When BiNiO3 (P21/c) is calculated with DFT (r2SCAN), the bulk modulus is 148 GPa.
We ran r2SCAN+rVV10 on La2Ni2I (C2/m) (no spin) and found that its volume is 25.9 Å³/atom.
We ran the study of doping limits (r2SCAN, against HSE06's band edges) on SrCeN2 (R-3m) and found that its n-type doping limit below the conduction-band bottom is -0.09 eV, its p-type doping limit above the valence-band top is 1.11 eV and its lower doping limit is -0.09 eV.
We ran optB86b-vdW on InGe7F32 (I-43m) (remark: the magnetic order is undecided) and found that its largest atomic moment is 0.20 μB, its magnetisation is 0.02 T, its size of the spin polarisation at Fermi level is 100 % and its lead of parallel spins over the best other order is 3 meV per magnetic atom.
When α-OsP4 (P21/c) is calculated with hybrid DFT (HSE06), the calculated band gap is 1.26 eV. Experiment gives OsP4 (P21/c) a band gap of 0.4 eV (r, CdP4 type, powder, 300 to 500 K, thermal gap, twice the resistivity activation energy, resistivity vs temperature).
We ran r2SCAN, against HSE06's band edges on the Sn_Ge defect in ordered Ge0.5Si0.5S2 (I-4) and found that its defect's donor level, below the conduction-band bottom is 3.43 eV, its defect's acceptor level, above the valence-band top is 3.12 eV and its defect's deepest level, from the nearer band edge is 0.46 eV.
We ran DFT (r2SCAN) on CuZn3 (P3m1) and found that its volume is 13.2 Å³/atom.
We ran hybrid DFT (HSE06) on ordered Sn0.5Ge0.5O2 (I41md) and found that its complexity factor of the electrons in HSE06 is 1, its electron mass in HSE06, in the lightest direction is 0.22 mₑ, its electron mass in HSE06, in the heaviest direction is 0.27 mₑ, its assured complexity factor of the electrons in HSE06 is 1, its assured density-of-states mass of the electrons in HSE06 is 0.25 mₑ and its least vertical distance from the electrons' band to the next, near its edge, in HSE06, up to 5 eV is 3.51 eV.
We ran DFT (r2SCAN) on CoAl2 (Fm-3m) and found that its mean energy of a set of vacancies is 1.61 eV.
We ran DFT (r2SCAN) on LaMgAl4 (P6/mmm) and found that its mean energy of a set of vacancies is 1.52 eV.
When the (100) surface of TiAs2O7 (C2/c) is calculated with DFT (r2SCAN), the ionization potential is 9.22 eV.
We ran DFT (r2SCAN) on HgInGaS4 (I-4) and found that its magnetic moment is 0.00 μB/atom.
We ran r2SCAN+rVV10 on La11Ni4Ag9 (Cmmm) and found that its shear modulus is 18 GPa and its Young's modulus is 50 GPa.
When the Vac_Hg^{0} defect in Hg4BeSe5 (I-4) is calculated with r2SCAN+rVV10, the change of the net moment by a vacancy is 0.00 μB.
We ran DFT (r2SCAN) on MnIr4Ga3 (Pmmm) and found that its density is 15.45 g/cm³, its energy above competing phases is 9 meV/atom, its cohesive energy is 5.49 eV/atom and its states at Fermi level is 0.19 per eV per atom.
When Mo2ReS6 (Cm) (no spin) is calculated with optB86b-vdW, the volume is 17.6 Å³/atom.